GaAl$_3$N$_4$ (C2/m, #12) | DFT (PBEsol) | smallest first-neighbour distance of gallium 1.921 Å | first-shell Ga bond distance (max.) 1.925 Å
YGa$_2$ (P6/mmm, #191), +3% strain along [0001], no Poisson relaxation | r2SCAN meta-GGA (remark: doubtful: two programs disagree under PBEsol) | smallest first-neighbour distance of gallium 2.409 Å | first-shell Ga bond distance (max.) 2.409 Å